Simulation summary

- YTaSe6 (Pm): DFT-LDA DOS within ~0.4 eV of E_F 0.286 states/eV per atom
- hexagonal MoTe4Ti (No. 187), neutral vacant molybdenum site, 24-atom cell: rev-vdW-DF2 DOS within ~0.4 eV of E_F 0.732 states/eV per atom
- monoclinic AsMoP (No. 8): revPBE DOS within ~0.4 eV of E_F 0.328 states/eV per atom
- IrCoSi4 (R-3m), Au substituting for Ir, 1 in 4: GGA-PBE DOS within ~0.4 eV of E_F 0.279 states/eV per atom
- orthorhombic ordered NbAs0.25P0.75 (No. 25), neutral vacant niobium site (site 1 of 4), 32-atom cell: GGA-PBEsol DOS within ~0.4 eV of E_F 0.464 states/eV per atom
- orthorhombic ordered Sn0.5Ge0.25Si0.25 (No. 25), arsenic substituting for tin (next to 2 Ge and 2 Sn), 25% As: GGA-PBEsol DOS within ~0.4 eV of E_F 0.338 states/eV per atom
- trigonal Se4TaTe4W3 (No. 156), neutral vacant selenium site (site 3 of 4), 36-atom cell: r2SCAN+rVV10 DOS within ~0.4 eV of E_F 0.339 states/eV per atom
- damiaoite (In2Pt), bismuth substituting for indium, 1 in 16: PW91 DOS within ~0.4 eV of E_F 0.426 states/eV per atom
- tetragonal PbPd6Zn (No. 123), silver substituting for lead, 1 in 4: r²SCAN DOS within ~0.4 eV of E_F 0.806 states/eV per atom
- hexagonal S4TaW (No. 187): SCAN DOS within ~0.4 eV of E_F 0.320 states/eV per atom
- tetragonal Be2CaGe2 (No. 129), hafnium substituting for calcium, 1 in 8: RPBE DOS within ~0.4 eV of E_F 0.189 states/eV per atom
- MoV4Si3 (I4/mcm): r²SCAN DOS within ~0.4 eV of E_F 0.671 states/eV per atom
- trigonal HfSeTe (No. 156): r²SCAN DOS within ~0.4 eV of E_F 0.160 states/eV per atom
- bcc Fe (No. 229): DFT-LDA (remark: doubtful) DOS within ~0.4 eV of E_F 0.988 states/eV per atom
- rhombohedral Bi2FeO6Ru (No. 146), cobalt substituting for iron, 1 in 4: GGA-PBEsol (remark: not the ground state) DOS within ~0.4 eV of E_F 0.616 states/eV per atom, spin polarization P close to the Fermi level 1.69 %, net spin magnetic moment per cell 10.76 Bohr magnetons, highest spin moment of any atom 3.311 Bohr magnetons
- TaNbN2 (P-6): r²SCAN DOS within ~0.4 eV of E_F 0.110 states/eV per atom